Calculated properties

monoclinic LiAsI4 [C2/m, No. 12] by PBE+D3(BJ) → mean distance from the I site to its 3 nearest neighbours 2.892 Å